First-principles data

α-cristobalite SiO2(101) with 4.9 single silanols per nm², band of the skeletal bend at CH bonded to two C and Hf (the 2nd highest in wavenumber of 3 such; 2 modes per cell) at the reacting site after the step O-H* + Hf(MeCp)2Me(OMe) → O-Hf(MeCp)2Me* + MeOH, 1.6 nm² cell | rev-vdW-DF2 (remark: such values missed their lab check in r2SCAN+rVV10; the product may have lower forms) | harmonic wavenumber (intensity-weighted mean): 602 cm-1
hydroxylated m-HfO2(-111) with 2.3 terminal and 2.3 bridging OH groups per nm², band of the bend of OH bonded to two Hf (the higher in wavenumber of 2 such; one mode per cell) at the reacting site before the step OH* + MeSO3H → O3SMe* + H2O, A_cell = 1.3 nm² | DFT-PBEsol (remark: such values missed their lab check in r2SCAN+rVV10) | harmonic wavenumber: 1147 cm-1
amorphous InGaZnO4 with 6.9 OH/nm², band of the bend of OH bonded to Ga and In (one mode per cell) at the reacting site before the step O-H* + O-Si(SiCl3)Cl2* → (O)2Si(SiCl3)Cl* + HCl (earlier: Si2Cl6 binds at O-H and loses Cl as HCl; SiCl3 = trichlorosilyl), A_cell = 1.2 nm² | r²SCAN+rVV10 (remark: such values missed their lab check in r2SCAN+rVV10; one small patch, and a learned potential made the glass) | harmonic wavenumber: 991 cm-1 | harmonic wavenumber with D in place of H: 742 cm-1
otherwise H-covered Si(001)-2×1, band of the Si-Cl stretch of Cl bonded to Si (mixed with the motion of the slab's own bonds; rock of SiH3 bonded to Si; one mode per cell) at the reacting site after the step SiH3Cl(g) → SiH3* + Cl* (at the two atoms of one dimer (bare Si and bare Si)), 2.4 nm² cell | DFT-PBEsol (remark: the product may have lower forms) | harmonic wavenumber: 481 cm-1